Calculated properties

At the r²SCAN level, In<sub>2</sub>PdIrSr [P4/nmm, no. 129] shows a color coordinate L* of 81, a redness (a*) of 1, a CIELAB yellow-blue coordinate b* of 4 and a chroma in the CIE L*a*b* colour space of 5. According to r²SCAN, Y3Ir2PtZn3 [P-62m] has a Zn 3d orbital occupancy per atom of 10 and a zinc 3d band centre (filled states only, Fermi level at zero) of -7.28 eV. According to r²SCAN+rVV10, SnScAuTe<sub>3</sub> [Cmcm, no. 63] has a volume of 28 Å³/atom. According to r²SCAN shifted to the HSE06 gap, V<sub>2</sub>SrTeO<sub>8</sub> [C2/m, no. 12] has a refractive index at 589 nm for light polarized at 23° to a of 2.28, a refractive index at 21° from [001] at a wavelength of 589 nm of 2.32 and a refractive index n along [010] at λ = 589 nm of 2.43. At the r²SCAN level, Ga<sub>2</sub>BaSi<sub>2</sub>O<sub>8</sub> [P2<sub>1</sub>/c, no. 14] shows an electric field gradient V<sub>zz</sub> at Ba of 8.53 ×10²¹ V/m², a (V<sub>xx</sub> − V<sub>yy</sub>)/V<sub>zz</sub> at the Ba site of 0.57, an absolute value of eQV_zz/h at the barium nucleus of 48.7 MHz and a highest-frequency Ba NQR line of 25.6 MHz. According to r²SCAN, AlCr<sub>3</sub>V<sub>4</sub> [P4/mmm, no. 123] has a DOS at the Fermi level of 0.79 per eV per atom. According to r²SCAN+rVV10, K<sub>3</sub>H<sub>2</sub>Br<sub>3</sub> [C2/m, no. 12] has a valence-band separation E<sub>v1</sub> − E<sub>v2</sub> of 0.00 eV. According to r²SCAN, V2Al3 [P4/m] has a bandwidth of hyperbolic dispersion of 0.00 eV and an average interband ε₂ between 800 and 2500 nm of 39.